First-principles data

ωB97M-V/C-PCM//B3LYP-D4 predicts that OH⁻-mediated Ga–O bond scission in the Ga2O3 model cluster Ga(OH)2(H2O)-OGa(OH)2(H2O) in water (3 more waters included explicitly, 1 mol dm⁻³ etchant, proceeds by hydrolysis) (remark: this method missed its lab check; includes the metal's uptake of water; the metal may hold too few waters; forms with a further bridge, which can be much lower, were left out) has a Gibbs energy of the reactant complex relative to the separated reactants (25 °C) of -77.6 kJ/mol, a Gibbs energy of the transition state relative to the separated reactants (Ga-O breaks, 25 °C) of -52.2 kJ/mol and a Gibbs energy of the product complex relative to the separated reactants (25 °C) of -57.9 kJ/mol. ωB97M-V//ωB97X-D3(BJ) gives the electron-attachment-induced fragmentation of vapor-phase WCl4 into WCl3⁻ and neutral Cl (remark: not checked against measurements) a thermochemical threshold energy at 0 K of 1.96 eV. rev-vdW-DF2 gives Al(CH3)Cl adsorbed on the (110) facet of Al3Ta with Al as the terminating layer a net Bader charge on the adsorbate of -0.32 e, a work function change on adsorption (one adsorbate per 1.4 nm²) of 0.10 eV and a highest harmonic wavenumber of the adsorbate of 3004 cm-1. hybrid DFT (HSE06) gives C substituting for P in free-standing puckered monolayer black phosphorus (remark: such sites, shapes and spins missed their lab check) a net spin moment (charge +1) of 0.0 μB, a distance from the C atom to its nearest neighbour, P (charge +1) of 1.76 Å, a Bader charge of the C atom (charge +1) of -1.92 e, a net spin moment (charge 0) of 1 μB, a distance from the C atom to its nearest neighbour, P (charge 0) of 1.78 Å and a Bader charge of the C atom (charge 0) of -1.89 e. ωB97X-D3(BJ) predicts that the transition state of the gas-phase ligand exchange Ir(acac)(CO)2 + BCl3 → IrCl(CO)2 + BCl2OC(CH3)(CHC(CH3)(O)) (singlet path, step 1 of 2; acac: acetylacetonate) has a Ir-O distance (bond that the reaction breaks) of 2.09 Å, a Ir-O Mayer bond order (bond that the reaction breaks) of 0.44, a B-Cl distance (bond that the reaction breaks) of 1.90 Å, a B-Cl Mayer bond order (bond that the reaction breaks) of 0.93, a Ir-Cl distance (bond that the reaction forms) of 2.65 Å and a Ir-Cl Mayer bond order (bond that the reaction forms) of 0.33. B2GP-PLYP-D3(BJ)//ωB97X-D3(BJ) gives the electron-attachment-induced fragmentation of vapor-phase OsS3 into OsS2⁻ and neutral S (remark: not checked against measurements; includes a large, rough spin-orbit shift) a thermochemical threshold energy at 0 K of 2.53 eV. DFT (r2SCAN) predicts that an O atom (bonded to 1 In and 2 Ga; 3.12 Å from the defect) at interstitial H (charge -1; as a hydroxyl; nearest metals Zn at 2.3 Å, In at 2.5 Å, Ga at 2.6 Å, In at 2.8 Å and In at 3.4 Å) in amorphous In-Ga-Zn-O (In:Ga:Zn = 3:2:1) (remark: not checked against measurements; a learned potential made the glass; it may ionize in a larger cell; metals trap two of the electrons, and in HSE06 such forms are almost never as stable as charge +1; without the cell's charged background, about 0.2 eV higher per unit of positive charge; with the core hole its sign may differ) has an initial-state O 1s binding-energy shift (relative to its element's mean in the defect-free film) of -0.46 eV and an initial-state O 1s binding-energy shift (relative to the same atom without the defect) of 0.01 eV. RPBE on r2SCAN geometries gives interstitial Mo in amorphous TiSi (starting positions at the largest voids, after relaxation, mean over sites) (remark: the same calculation in r2SCAN missed its lab check; a learned potential made the glass; other atoms move most in some hops; some hops end in hardly any well; single hops understate the barrier to diffusion) a barrier of the easiest single hop of 1.44 eV and a solution energy at the easiest hop's saddle (against bulk Mo) of 1.51 eV. HSE06 + Boltzmann transport with a constant relaxation time predicts that CaZn2 intermetallic (Imma, no. 74) (r2SCAN-relaxed structure, a < b < c) (remark: the same calculation in r2SCAN missed its lab check on Hall coefficients for a constant mean free path; the mean Hall coefficient's sign depends on the scattering that is assumed) has an ordinary weak-field Hall coefficient at 295 K (negative if electron-like) (field along a) of -1.51 ×10⁻¹⁰ m³/C, an ordinary weak-field Hall coefficient at 295 K (negative if electron-like) (field along b) of 0.863 ×10⁻¹⁰ m³/C, an ordinary weak-field Hall coefficient at 295 K (negative if electron-like) (field along c) of 2.05 ×10⁻¹⁰ m³/C and an ordinary weak-field Hall coefficient at 295 K (negative if electron-like) (averaged over directions) of 0.466 ×10⁻¹⁰ m³/C. r2SCAN-D4//ωB97X-D3(BJ) predicts that gaseous SnEt2Cl2 (name: dichlorodiethyltin) (remark: not checked against measurements) has a vertical ionization energy of 9.26 eV, an adiabatic ionization energy of 8.76 eV, an adiabatic electron affinity of 1.23 eV and an anion vertical detachment energy of 2.69 eV. DFT (r2SCAN) predicts that O on As's site next to interstitial H in zinc-blende GaAs (F-43m) (charge +2, atom: O with 1 H at 0.98 Å and 2 Ga at 2.05 to 2.06 Å, part of the defect) has a Bader charge of O (ground state) of -1.21 e. detailed balance with unit sticking on r2SCAN+rVV10//rev-vdW-DF2 predicts that Si2H6 adsorbed on the (10-12) facet of NbSi2 with Si as the terminating layer (remark: the same calculation in rev-vdW-DF2 missed its lab check on binding energies; some starts fell apart, so it may be short-lived) has a log10 of the desorption rate constant in s⁻¹ (200 °C) of 6.1, a log10 of the desorption rate constant in s⁻¹ (300 °C) of 7.9 and a log10 of the desorption rate constant in s⁻¹ (400 °C) of 9.1.